Crystal  Symmetry  Case  Functional  Remark  Isotropic ²⁷Al hyperfine coupling a [MHz]  Axial ²⁷Al hyperfine coupling b (A∥ = a + 2b) [MHz]
AlN  -  Cr$_\text{Al}$, charge 0, spin 3/2, about Cs symmetry, nucleus: Al with 4 N at 1.88 to 1.89 Å, 3.05 Å from the atom with the most spin  PBEsol on HSE06 geometries  the isotropic part lacks core polarization  6.32  0.77
sapphire (Al$_2$O$_3$)  -  N$_\text{O}$–Mg$_\text{Al}$, charge +3, spin 1/2, about C1 symmetry, nucleus: Al with 5 O at 1.73 to 1.92 Å, 2.34 Å from the atom with the most spin  DD-PBE0 on HSE06 geometries  the isotropic part lacks core polarization  -4.30  1.08
beta-Si$_3$N$_4$  No. 176  Hf$_\text{Si}$–Al$_\text{Si}$, charge 0, spin 1/2, about Cs symmetry, nucleus: Al with 4 N at 1.79 to 1.86 Å, part of the defect, 1.86 Å from the atom with the most spin  HSE06  the isotropic part lacks core polarization  -20.3  0.62